Calculated properties

Ni2Co2V4SiGe3 (space group No. 42)
functional: SevenNet-l3i5 (machine-learned potential)
transverse sound velocity vt of the polycrystalline aggregate: 2.291 km s⁻¹
elastic Debye temperature θD: 320.7 K

SnSiGeO6 (space group No. 1)
functional: SevenNet-l3i5 (machine-learned potential)
transverse sound velocity vt of the polycrystalline aggregate: 2.274 km s⁻¹
elastic Debye temperature θD: 303.0 K

Ga2InMn9 (space group No. 189)
functional: PET-OMat-S (machine-learned potential)
transverse sound velocity vt of the polycrystalline aggregate: 3.051 km s⁻¹
elastic Debye temperature θD: 425.8 K

ordered Si0.75Ge0.25C (space group No. 215)
functional: r2SCAN
transverse sound velocity vt of the polycrystalline aggregate: 6.945 km s⁻¹
elastic Debye temperature θD: 1031 K

Bi4ZnMgO12 (space group No. 6)
functional: PBEsol
transverse sound velocity vt of the polycrystalline aggregate: 2.516 km s⁻¹
elastic Debye temperature θD: 351.5 K

Zn4Li4As3P (space group No. 215)
functional: PET-OMat-S (machine-learned potential)
transverse sound velocity vt of the polycrystalline aggregate: 3.371 km s⁻¹
elastic Debye temperature θD: 428.9 K

CdZn4Mg3S8 (space group No. 6)
functional: PET-OMAD-S+D3(BJ) (machine-learned potential)
transverse sound velocity vt of the polycrystalline aggregate: 2.471 km s⁻¹
elastic Debye temperature θD: 302.6 K

NbTaTl6Se8 (space group No. 215)
functional: PET-MAD-S 1.6 (machine-learned potential)
transverse sound velocity vt of the polycrystalline aggregate: 0.925 km s⁻¹
elastic Debye temperature θD: 98.20 K

CdInGaSe4 (space group P222)
functional: MACE-MPA-0 (machine-learned potential)
transverse sound velocity vt of the polycrystalline aggregate: 1.751 km s⁻¹
elastic Debye temperature θD: 189.2 K

Cd4SeS2Te (space group Pmm2)
functional: PBEsol
transverse sound velocity vt of the polycrystalline aggregate: 1.715 km s⁻¹
elastic Debye temperature θD: 190.5 K

AsPNb2O8 (space group No. 7)
functional: SevenNet-0 (machine-learned potential)
transverse sound velocity vt of the polycrystalline aggregate: 1.909 km s⁻¹
elastic Debye temperature θD: 265.4 K

ordered Mg0.5Zn0.5F2 (space group No. 109)
functional: PBEsol
transverse sound velocity vt of the polycrystalline aggregate: 3.232 km s⁻¹
elastic Debye temperature θD: 480.2 K

Fe9ThGd2 (space group No. 160)
functional: PET-OMat-S (machine-learned potential)
transverse sound velocity vt of the polycrystalline aggregate: 1.945 km s⁻¹
elastic Debye temperature θD: 260.9 K

Ta4Nb2O15 (space group Cm)
functional: MACE-MPA-0 (machine-learned potential)
transverse sound velocity vt of the polycrystalline aggregate: 2.600 km s⁻¹
elastic Debye temperature θD: 365.1 K

L12 Au3Pt
functional: PBEsol
transverse sound velocity vt of the polycrystalline aggregate: 1.157 km s⁻¹
elastic Debye temperature θD: 154.1 K

Sn4S6TeSe (space group No. 160)
functional: r2SCAN
transverse sound velocity vt of the polycrystalline aggregate: 2.341 km s⁻¹
elastic Debye temperature θD: 262.8 K

Ta4RbK3O12 (space group No. 5)
functional: SevenNet-l3i5 (machine-learned potential)
transverse sound velocity vt of the polycrystalline aggregate: 2.214 km s⁻¹
elastic Debye temperature θD: 289.7 K

ZrHf3La4O14 (space group No. 166)
functional: MACE-MPA-0 (machine-learned potential)
transverse sound velocity vt of the polycrystalline aggregate: 3.425 km s⁻¹
elastic Debye temperature θD: 467.0 K

WTi2Si5Ge (space group No. 5)
functional: PET-OMAD-S (machine-learned potential)
transverse sound velocity vt of the polycrystalline aggregate: 4.167 km s⁻¹
elastic Debye temperature θD: 570.9 K

Cd2Zn6S6TeSe (space group Pm)
functional: Stillinger-Weber (force field)
transverse sound velocity vt of the polycrystalline aggregate: 2.814 km s⁻¹
elastic Debye temperature θD: 331.6 K

Ni4HfAsP (space group No. 65)
functional: PET-OMat-S (machine-learned potential)
transverse sound velocity vt of the polycrystalline aggregate: 2.695 km s⁻¹
elastic Debye temperature θD: 385.4 K

In2AlGaS6 (space group P1)
functional: PET-OMAD-S (machine-learned potential)
transverse sound velocity vt of the polycrystalline aggregate: 2.192 km s⁻¹
elastic Debye temperature θD: 251.4 K

NbTa5O15 (space group No. 1)
functional: SevenNet-0+D3(BJ) (machine-learned potential)
transverse sound velocity vt of the polycrystalline aggregate: 2.660 km s⁻¹
elastic Debye temperature θD: 376.1 K

BPSO3 (space group No. 1)
functional: MACE-MPA-0 (machine-learned potential)
transverse sound velocity vt of the polycrystalline aggregate: 4.465 km s⁻¹
elastic Debye temperature θD: 614.3 K

ZrTa3C4 (space group Pm-3m)
functional: PBEsol
transverse sound velocity vt of the polycrystalline aggregate: 4.258 km s⁻¹
elastic Debye temperature θD: 624.2 K

Al2BiLaO6 (space group No. 146)
functional: MACE-MPA-0 (machine-learned potential)
transverse sound velocity vt of the polycrystalline aggregate: 3.538 km s⁻¹
elastic Debye temperature θD: 520.5 K

ordered Sr0.125Ca0.875 (space group No. 187)
functional: PBEsol
transverse sound velocity vt of the polycrystalline aggregate: 2.305 km s⁻¹
elastic Debye temperature θD: 219.4 K

Zr2HgCdS6 (space group No. 155)
functional: PBEsol
transverse sound velocity vt of the polycrystalline aggregate: 2.246 km s⁻¹
elastic Debye temperature θD: 268.6 K

Hf8Al3Ge (space group P422)
functional: PET-OMat-S (machine-learned potential)
transverse sound velocity vt of the polycrystalline aggregate: 2.363 km s⁻¹
elastic Debye temperature θD: 288.1 K

Mg2SiGeP4 (space group No. 82)
functional: PET-OMat-S (machine-learned potential)
transverse sound velocity vt of the polycrystalline aggregate: 3.549 km s⁻¹
elastic Debye temperature θD: 421.3 K

Ta8NbWC10 (space group P2/m)
functional: PET-OMat-S (machine-learned potential)
transverse sound velocity vt of the polycrystalline aggregate: 3.553 km s⁻¹
elastic Debye temperature θD: 526.9 K

ordered Zn0.75Cd0.25As2 (space group No. 21)
functional: PBEsol
transverse sound velocity vt of the polycrystalline aggregate: 2.173 km s⁻¹
elastic Debye temperature θD: 258.4 K